First-principles data

Q: What does HSE06 hybrid DFT give for the La_Hf–V_O center in baddeleyite-type hafnium oxide (O site with Hf coordination number 3 and average bond distance 2.08 Å, supercell moment 0 μB for charge +1, 1 μB for charge 0) (remark: the host also self-traps holes; such energies were too low in their lab check)?
A: The vertical emission energy for radiative capture of a hole by the defect in charge state 0 is 2.74 eV and the vertical photoionisation energy for hole release from charge state +1 is 5.23 eV.